Calculated properties

Calculations on a (100)-oriented surface of triclinic lithium lanthanum tungstate (P$\bar{1}$, no. 2) with DFT-r2SCAN yield a H$_2$O adsorption energy (ΔE$_{ads}$) at a cationic metal or metalloid center of -0.94 eV, a NH$_3$ adsorption energy (ΔE$_{ads}$) at a cationic metal or metalloid center of -0.88 eV and a cation-site adsorption energy of H$_2$O relative to that of NH$_3$ of -0.06 eV.
Calculations on O′3-type Na$_3$Co$_2$SbO$_6$ with DFT-HSE06 yield a theoretical lowest direct bandgap of 3.09 eV.
With DFT-r2SCAN, we obtain for the (110) surface of Nb3Mo (Fm-3m) (remark: on (110), with the saddle 0.46 eV below the gas) a dissociative adsorption barrier of gas-phase H$_2$O (r2SCAN) of 0.00 eV.
Calculations on the (10-10) surface of Ca2Au6Sb (P-3) with DFT-r2SCAN yield an E$_{surf}$ of 0.74 J m-2.